DFT results

crystal  symmetry  theory  net magnetization [μ_B/atom]
Bi2GeO5  Cmc21  HSE06  0.00